Calculated properties

Neutral antisite silicon on the indium sublattice in hexagonal Nb4InSiC2 (P-6m2) (32-atom supercell, referenced to the pure elements) was studied in GGA-PBEsol, where its formation enthalpy equals 0.08 eV.

Within PBEsol+D3, a neutral calcium vacancy (15-fold site) in monoclinic Ca2GaAl2 (C2/m) (30-atom supercell, referenced to the pure elements) (remark: doubtful: it includes the strain energy of another functional's geometry) is found to have a formation enthalpy of 2.83 eV.

Within SOGGA, neutral antisite rhodium on the manganese sublattice in tetragonal NbMnRh6 (P4/mmm) (32-atom supercell, referenced to the pure elements) (remark: doubtful: it includes the strain energy of another functional's geometry) is found to have a formation enthalpy of 0.61 eV.

A neutral Ge vacancy (site 2 of 3) in Y2Cu3GaGe4 (P-4m2) (30-atom cell, from the pure elements) was studied in GGA-PBEsol, where its formation enthalpy equals 0.98 eV.

Within HSE, a neutral Ga-on-Al antisite (next to 4 N) in Ga4Al2N5P (Cm) (36-atom cell, from the pure elements) (remark: doubtful: it includes the strain energy of another functional's geometry) is found to have a formation enthalpy of 1.65 eV.

Neutral antisite selenium on the antimony sublattice (5-fold site) in triclinic KSb2Se4 (P-1) (28-atom supercell, referenced to the pure elements) was studied in LDA (remark: doubtful: it includes the strain energy of another functional's geometry), where its formation enthalpy equals 1.54 eV.

Within TM, a neutral magnesium vacancy in tetragonal MgLa2YN (P4/mmm) (30-atom supercell, referenced to the pure elements) (remark: doubtful: it includes the strain energy of another functional's geometry) is found to have a formation enthalpy of 2.07 eV.

Within PET-MAD-S 1.6 (machine-learned potential), a neutral Hf vacancy in HfZrV4 (F-43m) (24-atom cell, from the pure elements) is found to have a formation enthalpy of 3.79 eV.

Within AM05, a neutral Bi-on-Sb antisite in Ag4BiSb (F-43m) (48-atom cell, from the pure elements) (remark: doubtful: it includes the strain energy of another functional's geometry) is found to have a formation enthalpy of -0.25 eV.

Within BEEF-vdW, a neutral aluminum vacancy in orthorhombic In2GaAlN4 (Amm2) (32-atom supercell, referenced to the pure elements) (remark: doubtful: it includes the strain energy of another functional's geometry) is found to have a formation enthalpy of 8.32 eV.

A neutral zinc vacancy (site 3 of 3) in orthorhombic MgCd2Zn3Te6 (Pmm2) (24-atom supercell, referenced to the pure elements) was studied in r²SCAN+D4, where its formation enthalpy equals 2.91 eV.

A neutral iron vacancy in tetragonal MnFeCo2Ni4 (P4mm) (32-atom supercell, referenced to the pure elements) was studied in SevenNet-l3i5 (machine-learned potential), where its formation enthalpy equals 1.36 eV.

Within PET-OMat-S (machine-learned potential), a neutral palladium vacancy (next to 2 Mg, 2 Mo and 8 Pd) in tetragonal MgMoPd6 (P4/mmm) (32-atom supercell, referenced to the pure elements) is found to have a formation enthalpy of 1.87 eV.

A neutral copper vacancy (site 1 of 3) in tetragonal AgCu5 (P4/mmm) (54-site supercell, μ_Ag at the Ag-rich limit) was studied in r²SCAN+D4, where its formation enthalpy equals 1.31 eV.

Within HSE, neutral antisite scandium on the zinc sublattice (12-fold site) in hexagonal ScZn2 (P6_3/mmc) (36-site supercell, μ_Zn at the Zn-rich limit) (remark: doubtful: it includes the strain energy of another functional's geometry) is found to have a formation enthalpy of 2.10 eV.

A neutral oxygen vacancy (site 4 of 9) in monoclinic Y4Al2O9 (60-atom supercell, referenced to the pure elements) was studied in WC (remark: doubtful: it includes the strain energy of another functional's geometry), where its formation enthalpy equals 6.08 eV.

Within GGA-PBEsol, neutral antisite lead on the tin sublattice (next to 6 Se) in monoclinic Pb3Sn2Se4Te (Cm) (30-atom supercell, referenced to the pure elements) is found to have a formation enthalpy of -0.18 eV.

Within r²SCAN, a neutral N-on-C antisite (site 1 of 2) in Hf8Al2C3N3 (P-3m1) (48-atom cell, from the pure elements) is found to have a formation enthalpy of -1.87 eV.

Within HSE, neutral antisite aluminum on the gallium sublattice in rhombohedral YPt4GaAl2 (R-3m) (32-atom supercell, referenced to the pure elements) (remark: doubtful: it includes the strain energy of another functional's geometry) is found to have a formation enthalpy of -0.97 eV.

Within vdW-DF-cx, neutral antisite platinum on the copper sublattice (site 1 of 6) in monoclinic Pt2Cu3 (Pm) (30-site supercell, μ_Cu at the Cu-rich limit) (remark: doubtful: it includes the strain energy of another functional's geometry) is found to have a formation enthalpy of 0.17 eV.

Within GGA-PBEsol, a neutral oxygen vacancy (next to 1 P) in trigonal SrBPO5 (P3_121) (24-atom supercell, referenced to the pure elements) is found to have a formation enthalpy of 4.35 eV.

A neutral C vacancy (site 1 of 5) in ZrWTi3C5 (R3m) (40-atom cell, from the pure elements) was studied in GGA-PBEsol, where its formation enthalpy equals 0.77 eV.

Within GGA-PBEsol, a neutral cobalt vacancy (site 2 of 2) in tetragonal WCo2Pt (I-4m2) (36-atom supercell, referenced to the pure elements) is found to have a formation enthalpy of 2.03 eV.

Within HSE, a neutral antimony vacancy (site 2 of 3) in orthorhombic Ga3AsSb2 (Pmm2) (24-atom supercell, referenced to the pure elements) (remark: doubtful: it includes the strain energy of another functional's geometry) is found to have a formation enthalpy of 3.09 eV.